r2SCAN+rVV10 predicts that a surface Rh atom (bonded to 9 Rh, and to C and Co of the adsorbate; 0.2 Å above the adsorbate-free surface's top heavy atom; one of 2 alike) beside reacted Co(CO)3(NO) (split into C2CoNO3 (on Rh) and CO (on Rh)) on bare Rh(111) (coverage 1.01 per nm²) (remark: other products may be lower) has a shortest bond length Rh-Rh of 2.65 Å, a longest bond length Rh-Rh of 2.81 Å, a bond length Rh-C (to the adsorbate) of 1.95 Å and a bond length Rh-Co (to the adsorbate) of 2.52 Å.